We ran r2SCAN on Se substituting for B in Rh2NiInB (P2/m) (1 in 6) and found that its density of states N(E) averaged over approximately E<sub>F</sub> ± 0.4 eV is 0.466 states/eV per atom.

When gallium on the tin site (Ga<sub>Sn</sub>) in SrMg<sub>2</sub>SnSi (I4mm) (1 in every 5 substituted) is calculated with r2SCAN+SOC, the density of states N(E) averaged over approximately E<sub>F</sub> ± 0.4 eV is 0.293 states/eV per atom.

We ran LDA on antimony on the phosphorus site (Sb<sub>P</sub>) (8-fold site) in La<sub>2</sub>Cu<sub>2</sub>P<sub>3</sub> (P-1) (1 in every 12 substituted) and found that its density of states N(E) averaged over approximately E<sub>F</sub> ± 0.4 eV is 0.176 states/eV per atom.

When a neutral vacant zinc site (Va<sub>Zn</sub>) (site 3 of 4) in Sr<sub>3</sub>Zn<sub>11</sub> (C2/m) (supercell size: 28 atoms) is calculated with vdW-DF2, the density of states N(E) averaged over approximately E<sub>F</sub> ± 0.4 eV is 0.459 states/eV per atom.

We ran BEEF-vdW on manganese on the cobalt site (Mn<sub>Co</sub>) (next to 4 B, 2 Co and 9 Ni) in FeCo<sub>4</sub>Ni<sub>3</sub>B<sub>4</sub> (Amm2) (1 in every 12 substituted) (remark: doubtful) and found that its density of states N(E) averaged over approximately E<sub>F</sub> ± 0.4 eV is 0.844 states/eV per atom, its near-E<sub>F</sub> spin polarization is -24.85 %, its cell spin magnetic moment is 17.51 Bohr magnetons and its maximum site-projected spin moment is 2.720 Bohr magnetons.

We ran LDA on Ag substituting for Pt in LaPtCu4 (P-6m2) (1 in 6) and found that its density of states N(E) averaged over approximately E<sub>F</sub> ± 0.4 eV is 0.496 states/eV per atom.

When La<sub>2</sub>Pd<sub>6</sub>B (P-3m1) is calculated with r2SCAN+SOC, the density of states N(E) averaged over approximately E<sub>F</sub> ± 0.4 eV is 0.324 states/eV per atom.

We ran r2SCAN+SOC on SrPt<sub>2</sub>Cd<sub>4</sub> (P4<sub>2</sub>/mnm) and found that its density of states N(E) averaged over approximately E<sub>F</sub> ± 0.4 eV is 0.355 states/eV per atom.